Calculated properties

We ran TASK on a sheet of InGa5Se2S4 (Cm) (2 layers) (remark: doubtful) and found that its electron affinity is 3.55 eV.

We ran HSE06 on the (010) surface of Ag2GeS2Te (Imm2) (17.8 Å film) and found that its ionization energy is 5.55 eV.

When Ga2Al5As7 (R3m) is calculated with r2SCAN, the lattice constant a is 4.013 Å and the lattice constant c is 68.78 Å.

When neutral Ga on the In site (Ga_In) (site 1 of 3) in In3Ga4AlP8 (Pm) (32-atom cell, from the pure elements) is calculated with LDA (remark: doubtful: it includes the strain energy of another functional's geometry), the formation energy is -0.25 eV.

We ran PBEsol on In4Al4S7I (P1) (close pair) and found that its density of states within about 0.4 eV of the Fermi level is 0.062 states/eV per atom.

We ran MACE-MPA-0 (machine-learned potential) on Sr2Cu3S2O3 (Imm2) and found that its formation energy is -1.17 eV/atom.

When the (10-10) surface of TaMoSi (P-62m) (17.9 Å film) is calculated with r2SCAN, the mean distance to the nearest neighbour is 2.549 Å, the distance between the film's outermost nuclei is 16.29 Å and the shortest distance between two atoms is 2.423 Å.

We ran HISS on the (110) face of ZrMoO4 (I41/amd) (7.0 Å film) and found that its ionization energy is 5.45 eV.